First-principles data

Be5SSe4 [R3m] by r2SCAN-L -> hole effective mass mh* harmonically averaged over directions 0.435 m₀
monoclinic Mg3NCl2I [Pm, #6] by rVV10 (remark: doubtful) -> hole effective mass mh* harmonically averaged over directions 0.660 m₀
tetragonal BaSrSbF [P4/nmm, #129] by GGA-PBEsol -> hole effective mass mh* harmonically averaged over directions 0.689 m₀, Hill-averaged shear modulus GH 12.40 GPa, VRH Young's modulus 32.75 GPa, c11 47.53 GPa, c12 19.04 GPa
GeSi6C7 [I-4m2] by rev-vdW-DF2 -> hole effective mass mh* harmonically averaged over directions 0.503 m₀
ZnSiO3 [P-1] by HSE (remark: doubtful) -> hole effective mass mh* harmonically averaged over directions 2.324 m₀
In4AlP4Sb [Imm2] by HSE (remark: doubtful) -> hole effective mass mh* harmonically averaged over directions 0.202 m₀
monoclinic Sr3La3P3TeSe2 [Cm, #8] by LDA -> hole effective mass mh* harmonically averaged over directions 0.591 m₀
monoclinic Sr2Ge4Te5S [C2/m, #12] by optB88-vdW -> hole effective mass mh* harmonically averaged over directions 0.186 m₀
rhombohedral TiSnPtS6 [R3, #146] by r2SCAN+D3(BJ) -> hole effective mass mh* harmonically averaged over directions 1.039 m₀
tetragonal HfZrIr2As2 [P-4m2, #115] by r²SCAN (remark: doubtful: the gap is so narrow that the bands may be inverted) -> hole effective mass mh* harmonically averaged over directions 0.124 m₀
CaMg3P2N6 [P1] by LDA -> hole effective mass mh* harmonically averaged over directions 1.267 m₀
rhombohedral MgGeS2 [R-3m, #166] by GGA-PBEsol -> hole effective mass mh* harmonically averaged over directions 0.770 m₀, Hill-averaged shear modulus GH 45.50 GPa, VRH Young's modulus 113.5 GPa, c11 135.1 GPa, c12 42.32 GPa
hexagonal LaScO3 [P-6m2, #187] by LDA (VWN) -> hole effective mass mh* harmonically averaged over directions 1.509 m₀
tetragonal Ba2TlVO6 [I4/m, #87] by rVV10 (remark: doubtful) -> hole effective mass mh* harmonically averaged over directions 2.027 m₀
monoclinic KRbLaBiSe4 [P2/m, #10] by WC (remark: doubtful) -> hole effective mass mh* harmonically averaged over directions 0.701 m₀
cubic Sr2Pb [Fm-3m, #225] by GGA-PBEsol -> hole effective mass mh* harmonically averaged over directions 0.423 m₀, Hill-averaged shear modulus GH 15.23 GPa, VRH Young's modulus 37.93 GPa, c11 51.37 GPa, c12 11.57 GPa
hexagonal FrYS2 [P6_3/mmc, #194] by GGA-PBEsol -> hole effective mass mh* harmonically averaged over directions 0.567 m₀, Hill-averaged shear modulus GH 26.53 GPa, VRH Young's modulus 66.66 GPa, c11 79.59 GPa, c12 27.43 GPa
triclinic ZnScAlSe3Te [P1, #1] by GGA-PBEsol -> hole effective mass mh* harmonically averaged over directions 0.911 m₀, Hill-averaged shear modulus GH 12.56 GPa, VRH Young's modulus 33.27 GPa, isotropic Poisson ratio (VRH) 0.325, polycrystalline P-wave velocity 3.295 km s⁻¹
orthorhombic Ba2Sc2Ag2S4TeSe [Amm2, #38] by GGA-PBEsol (remark: doubtful) -> hole effective mass mh* harmonically averaged over directions 0.602 m₀
monoclinic SrCaZnTeO6 [Cm, #8] by r2SCAN+D3(BJ)-ATM (remark: doubtful) -> hole effective mass mh* harmonically averaged over directions 1.301 m₀
monoclinic Y3AlGeO8 [Cm, #8] by GGA-PBEsol (remark: doubtful) -> hole effective mass mh* harmonically averaged over directions 2.377 m₀
rhombohedral Ca4MgTe5 [R-3m, #166] by r²SCAN -> hole effective mass mh* harmonically averaged over directions 0.397 m₀
MgHfSiO5 [C2/c] by GGA-PBEsol (remark: doubtful) -> hole effective mass mh* harmonically averaged over directions 3.068 m₀
monoclinic BeZn3SeTe3 [Cm, #8] by vdW-DF3-opt1 -> hole effective mass mh* harmonically averaged over directions 0.288 m₀